Calculated properties

MgZnGeSeBrCl3 (P3m1, no. 156), start: r²SCAN by GW (G₀W₀@r2SCAN) -> theoretical band gap 3.59 eV
Li8Ba3Ca3Si4N12 (C2/m, no. 12) by r2SCAN+rVV10 -> V/N 12.1 Å^3/atom